At the optB88-vdW level, Sb2Te2ClI (space group P3m1) shows an average electron effective mass of 0.21 mₑ.
At the PBE level, orthorhombic ordered Ge₀.₅Si₀.₅O₂ (space group Pmn2₁, #31) shows an average electron effective mass of 0.35 mₑ.
At the LDA level, Cs2CdSeSO6 (space group R3m) (at 4.5 GPa) shows an average electron effective mass of 0.66 mₑ.
At the SCAN level, orthorhombic ordered PbS₀.₂₅Se₀.₇₅ (space group Pmmm, #47) (remark: doubtful) shows an average electron effective mass of 0.16 mₑ.
According to PBEsol, HfZrTi2O8 (space group Pm) (remark: doubtful) has an average electron effective mass of 2.80 mₑ.
According to LDA, orthorhombic CdSc₂S₄ (space group Ama2, #40) has an average electron effective mass of 1.13 mₑ.
At the PBEsol level, Sn2GeSiO8 (space group C2) (-1.5% biaxial strain in the (001) plane) shows an average electron effective mass of 0.45 mₑ.
At the PBEsol level, orthorhombic ordered In₀.₅Al₀.₅P₀.₅As₀.₅ (space group Pmm2, #25) shows an average electron effective mass of 0.10 mₑ.
According to MS2, orthorhombic ordered Ga₀.₇₅Al₀.₂₅As (space group Pmm2, #25) (biaxial ε∥ = +1%, (100) plane) has an average electron effective mass of 0.07 mₑ.
According to r2SCAN, SnSi4Ge5 (space group I-4) (-1.6% uniaxial strain along [001]) has an average electron effective mass of 0.26 mₑ.
At the LDA level, CdI2-type magnesium diiodide (biaxial ε∥ = +2.4%, (0001) plane) (remark: doubtful) shows an average electron effective mass of 0.23 mₑ.
At the PW91 level, tetragonal ordered Sc₀.₅Al₀.₅N (space group P4/mmm, #123) shows an average electron effective mass of 0.24 mₑ.
At the PW91 level, t-zirconium oxide (+1% strain along [001], no Poisson relaxation) shows an average electron effective mass of 0.78 mₑ.
According to GLLB-SC, monoclinic Ta₃VO₁₀ (space group Pm, #6) (biaxial ε∥ = +1%, (001) plane) (remark: doubtful) has an average electron effective mass of 3.28 mₑ.
At the LDA level, NaBa3BiO6 (space group R-3c) (+2% uniaxial strain along [1-100], other dimensions held) shows an average electron effective mass of 0.50 mₑ.
At the r²SCAN+rVV10 level, CdPb3STe3 (space group Pmm2) shows an average electron effective mass of 0.45 mₑ.
At the PBE level, tetragonal ordered HfGe₀.₅Si₀.₅O₄ (space group I-4m2, #119) ([110]–[001] shear strain: +1.5%) shows an average electron effective mass of 0.60 mₑ.
At the PBE+D3(BJ) level, trigonal HfZrTiS₆ (space group P3m1, #156) (remark: doubtful: the gap is so narrow that the bands may be inverted) shows an average electron effective mass of 0.74 mₑ.
According to r²SCAN+D3(BJ), hexagonal ordered GaSe₀.₅S₀.₅ (space group P6₃mc, #186) (biaxial ε∥ = -1.5%, (0001) plane) has an average electron effective mass of 0.50 mₑ.
At the PBE level, monoclinic GeO₂ (germanium oxide) (space group Cc, #9) (+1.5% biaxial strain parallel to (001), zero out-of-plane strain) shows an average electron effective mass of 0.51 mₑ.
At the PBEsol level, tetragonal SnZn₄S₅ (space group I-4m2, #119) (remark: doubtful) shows an average electron effective mass of 0.64 mₑ.
According to PBE, a free-standing 2D crystal of BiCl₃ (bismuth trichloride) has an average electron effective mass of 0.74 mₑ.
According to r2SCAN, tetragonal Ba₂SnTiO₆ (space group P4mm, #99) has an average electron effective mass of 0.52 mₑ.
According to r²SCAN+D3(BJ), trigonal ordered GaTe₀.₅Se₀.₂₅S₀.₂₅ (space group P3m1, #156) has an average electron effective mass of 0.13 mₑ.
At the PBEsol level, LiAlSn2O6 (space group R3) (-1.2% biaxial strain in the (0001) plane) shows an average electron effective mass of 0.31 mₑ.
At the PW91 level, Sr3Zr2HfO9 (space group P-3m1) (on the lattice of Ba3Zr2HfO9) shows an average electron effective mass of 0.52 mₑ.
At the AM05 level, trigonal InAl₅Sb₆ (space group P31m, #157) (biaxial ε∥ = -2.4%, (10-10) plane) shows an average electron effective mass of 0.15 mₑ.
At the PBE+U level, Cu4NCl (space group P-43m) shows an average electron effective mass of 0.44 mₑ.
At the rev-vdW-DF2 level, wurtzite GaAs (space group P63mc) (remark: doubtful: the gap is so narrow that the bands may be inverted) shows an average electron effective mass of 0.02 mₑ. In experiments on GaAs (F-43m), the electron mass is 0.067 m_e (bulk).
According to PBE, cubic RbSnBr₃ (rubidium tin tribromide) (space group Pm-3m, #221) has an average electron effective mass of 0.13 mₑ.
According to PBE, hexagonal Ba₂H₃NSe₆ (space group P-62m, #189) (remark: doubtful: the gap is so narrow that the bands may be inverted) has an average electron effective mass of 0.50 mₑ.
According to PBEsol+D3, lonsdaleite (C) (space group P63/mmc) (at 8 GPa) has an average electron effective mass of 0.37 mₑ. In experiments on C (diamond, Fd-3m) at ambient pressure, the electron mass is 0.386 m_e (single crystal, conductivity, time-resolved cyclotron resonance).